Compound, Symmetry, System, Functional, Remark, Result
orthorhombic magnesium metaborate, Pbcn, -, r2SCAN, -, net magnetization 0.00 μB per atom
triclinic Hf7ZrO16, P-1, -, r2SCAN, -, bulk modulus K 204 GPa
tetragonal RbLa2Ti2NbO10, P4mm, -, an optimally tuned hybrid (PBE-based), -, tuned short-range exact-exchange mixing parameter 26.3 %; WF spread Ω for the orbital used to tune the hybrid 1.20 Å²
La4Cu2O, C2/m, (10-1) surface, r2SCAN+rVV10, -, work function φ 2.69 eV
trigonal Ra5Nb4O15, P-3m1, -, DD-RSH-CAM with spin-orbit coupling, -, theoretical energy band gap 5.08 eV
rutile germanium(IV) oxide, -, -, r2SCAN, -, net magnetization 0.00 μB per atom
orthorhombic BaAu10Pb, Pmmm, -, r2SCAN, -, formation energy from the elements -0.25 eV per atom
trigonal TlTiSbO6, P312, -, DD-r2SCANH with spin-orbit coupling, -, DD-r2SCANH minimum direct gap minus fundamental gap 0.30 eV
NaGaGe2O6 clinopyroxene, -, -, r2SCAN, -, density ρ 4.87 g/cm3; decomposition energy ΔEd (compound minus competing phases) -6 meV atom⁻¹; atomization energy per atom 4.82 eV per atom
orthorhombic La4O4Se2S, Amm2, -, HSE06, -, "lattice contribution to the a-axis thermal conductivity at 300 K (HSE06 + BTE) 3.91 W m-1 K-1; lattice thermal conductivity along the b axis at 300 K from the Boltzmann transport equation with HSE06 5.26 W m-1 K-1; c-axis κl at T = 300 K obtained by solving the BTE at the HSE06 level 2.05 W m-1 K-1; phonon MFP at 50% of cumulative κL at 300 K from the HSE06 Boltzmann transport equation 12.4 nm; average isotopically pure lattice thermal conductivity at 300 K (BTE, HSE06) 3.76 W m-1 K-1; τ_4ph⁻¹/τ_tot⁻¹ for heat-carrying phonons at T = 300 K (HSE06, Boltzmann equation) 6.4 %"
TiO(SO4), Pnma, -, HSE06, -, high-frequency dielectric constant ε∞ 3.32; lowest optical phonon frequency at Γ -80 1/cm; max. Gamma-point phonon frequency (incl. LO/TO splitting) 1316 1/cm
monoclinic HfGeH, C2/m, -, r2SCAN, -, volume 13.7 Å^3/atom
monoclinic Nd5Pd2O12, C2/m, -, r2SCAN, -, volume 14.6 Å^3/atom
double perovskite Ba2ScNbO6, Fm-3m, (210) surface, r2SCAN, -, surface energy 1.32 J/m^2
chalcopyrite-type LiPN2, -, -, "full matrix elements in PBEsol, on HSE06's bands", -, electron mobility calculated with full electron–phonon matrix elements 310 cm²/Vs
monoclinic CsCu3TiSe4, P2_1/m, temperature: 300, "PET-MAD, anharmonic (SCPH), on a structure that the potential relaxed and DFT didn't", -, "lattice anharmonicity σ at 300 K (SCPH with a machine-learned force field, zero-point effects omitted) 0.30"
MnFeP2, Pmc21, -, "r2SCAN, from the optical spectrum", -, Drude plasma frequency 1.99 eV
orthorhombic NaCuZrS3, Cmcm, -, r2SCAN, -, bulk modulus K 47 GPa
Ru3IrO8, Immm, -, r2SCAN, -, 1/α at 30.4 nm (TDDFT) 12.2 nm; 1/α at 58.4 nm (TDDFT) 6.4 nm; TDDFT reflectance at 30.4 nm 1.85 %; TDDFT reflectance at 58.4 nm 12.3 %
tetragonal CuBe2GaTe4, I-42m, -, HSE06, -, theoretical minimum direct band gap 2.33 eV
monoclinic Na4CuO3, Cc, temperature: 300, r2SCAN, without scattering by spins, "max. principal κL (300 K, BTE, r2SCAN) 1.24 W m-1 K-1; κL (avg., isotopically pure, 300 K, r2SCAN-BTE) 1.15 W m-1 K-1; r2SCAN-BTE κl ∥ a at 300 K 1.05 W m-1 K-1; lattice thermal conductivity along the b axis at 300 K (BTE, r2SCAN) 1.15 W m-1 K-1; r2SCAN BTE lattice thermal conductivity along c at 300 K 1.20 W m-1 K-1"
monoclinic Hg2Tl7, C2/m, -, r2SCAN+rVV10, -, formation energy from the elements 0.00 eV per atom
triclinic Ta3Ni7 (1-11), P-1, non-spin-polarized, r2SCAN+rVV10, -, surface energy 3.12 J/m^2
Ta5W3, P4/mmm, -, r2SCAN, -, density ρ 17.67 g/cm3; decomposition energy ΔEd (compound minus competing phases) 2 meV atom⁻¹; atomization energy per atom 8.04 eV per atom; total density of states (TDOS) at EF 0.86 per eV per atom
tetragonal Ca3BN3, P4/mmm, -, "r2SCAN, of the electrons alone, at long wavelengths", -, Δn 0.364; refr. index 2.211
cubic YAg2In, Fm-3m, -, "r2SCAN, with independent particles", -, extinction coefficient k of the film at 248 nm 2.31; film n at 248 nm 1.64
6H-perovskite LiBa3Ir2O9 (11-20), -, -, r2SCAN, -, surface energy 0.73 J/m^2
tetragonal AgCuHgSiS4, I-4, -, Boltzmann equation in r2SCAN, -, "off-diagonal share of κ_lat at 300 K with the r2SCAN meta-GGA 18.03 %; κL anisotropy (max/min) at 300 K from the r²SCAN phonon BTE 1.75; r2SCAN BTE phonon thermal conductivity κph in the direction of poorest heat conduction at 300 K 0.52 W m-1 K-1; mean relative phonon linewidth at 300 K (r2SCAN) 5.1 %; average κL at 300 K (BTE, r2SCAN) 0.78 W m-1 K-1"
trigonal Cd2MnTe3, P3m1, -, r2SCAN+rVV10, -, lowest optical phonon frequency 25 1/cm
Ta2NiSe7, C2/m, "(401) surface, no spin", r2SCAN+rVV10, -, surface energy 0.26 J/m^2
monoclinic PbSc2Te4 (100), C2/m, -, r2SCAN+rVV10, -, surface energy 0.29 J/m^2
paraelectric strontium bismuth tantalum oxide (105), I4/mmm, -, r2SCAN, -, E_vac − E_VBM 6.53 eV